{"compound": "tetragonal PbTiO3 with a 180° domain wall parallel to (100)", "system": "held at its room-temperature lattice", "method": "GGA-PBEsol", "remark": "the same calculation in r2SCAN+rVV10 missed its lab check", "domain wall thickness 2ξ from a hyperbolic tangent fit [angstrom]": 3.5}